HSE06 run on LuAsO4 in P4/nbm finished: computed Eg (direct) = 5.469 eV
evGW@r²SCAN run on BaTiAs2O8 in C2/m finished: computed Eg (direct) = 6.519 eV
HSE06 run on Pb3CdSSe3 in Imm2, -0.5% (001) biaxial strain finished: computed Eg (direct) = 1.570 eV
r²SCANh run on Cu2ZnGa2Se5 in Cm finished: computed Eg (direct) = 0.907 eV